Ag$_2$CuAsTe$_4$ [I$\bar{4}$] (ε$_{biax}$ = -1% in the (110) plane) was studied in LDA, where its electronic DOS in a window of about ±0.2 eV centered on the Fermi energy equals 0.351 states/eV per atom, its strain energy per atom equals 1.194 meV atom⁻¹ and its direction-averaged in-plane stress σ$_{ip}$ (positive for tension) equals -0.710 GPa.

ScZr$_3$ [P$\bar{6}$m2] was studied in LDA (VWN), where its electronic DOS in a window of about ±0.2 eV centered on the Fermi energy equals 1.154 states/eV per atom and its average Fermi velocity equals 2.245 10⁵ m/s.

Within HSE06, MoIrSi [Imma] (constrained to the MoIrAl lattice) is found to have an electronic DOS in a window of about ±0.2 eV centered on the Fermi energy of 0.442 states/eV per atom.

Within HSE06, CsCd$_4$Bi$_3$ [P4/mmm] is found to have an electronic DOS in a window of about ±0.2 eV centered on the Fermi energy of 0.093 states/eV per atom, an arithmetic mean of the Voigt and Reuss shear moduli of 9.69 GPa, a VRH-averaged elastic modulus E of 25.09 GPa, a second-order elastic constant C$_{11}$ of 48.06 GPa, a second-order elastic constant C$_{12}$ of 10.25 GPa and a second-order elastic constant C$_{13}$ of 12.73 GPa.

Within r2SCAN+D3(BJ), MgSc$_3$O [Pmmm] is found to have an electronic DOS in a window of about ±0.2 eV centered on the Fermi energy of 0.649 states/eV per atom.

Within HISS, kotulskite (PdTe) (-1.5% strain applied along the [0001] axis) is found to have an electronic DOS in a window of about ±0.2 eV centered on the Fermi energy of 0.371 states/eV per atom, an average Fermi velocity of 7.143 10⁵ m/s, a strain energy per atom of 1.773 meV atom⁻¹ and a uniaxial stress (tension positive) of -1.828 GPa.

Ta2In [I4/mmm] was studied in r²SCAN, where its electronic DOS in a window of about ±0.2 eV centered on the Fermi energy equals 0.653 states/eV per atom and its average Fermi velocity equals 4.304 10⁵ m/s.

Within HSE06, LaTi$_2$InC [P4/mmm] (constrained to the LaTi$_2$AlC lattice) (remark: doubtful: the cells may be in different spin or electronic states, so their differences needn't come from the stated change) is found to have an electronic DOS in a window of about ±0.2 eV centered on the Fermi energy of 0.455 states/eV per atom.

Within LDA, Y$_3$PdAg$_2$ [P4/mmm] (constrained to the Y$_3$PdZn$_2$ lattice) is found to have an electronic DOS in a window of about ±0.2 eV centered on the Fermi energy of 0.741 states/eV per atom.

Within PBEsol, Co4ZrTaSi4 [Cmmm] is found to have an electronic DOS in a window of about ±0.2 eV centered on the Fermi energy of 0.463 states/eV per atom.

Within HSE06, TiSn [P6$_3$/mmc] is found to have an electronic DOS in a window of about ±0.2 eV centered on the Fermi energy of 0.335 states/eV per atom and an average Fermi velocity of 4.226 10⁵ m/s.

Within r²SCAN, B2 IrAl [Pm-3m] (+0.75% biaxial strain in the (110) plane) is found to have an electronic DOS in a window of about ±0.2 eV centered on the Fermi energy of 0.242 states/eV per atom, an average Fermi velocity of 3.852 10⁵ m/s, a strain energy per atom of 2.048 meV atom⁻¹ and a direction-averaged in-plane stress σ$_{ip}$ (positive for tension) of 3.264 GPa.